Calculated properties

Calculations on Ga2LaYO6 (R32) with DFT-PBEsol (remark: doubtful: it includes the strain energy of another functional's geometry) yield a mixing energy relative to GaYO3 and GaLaO3 in the R-3c structure of 10.91 meV per atom.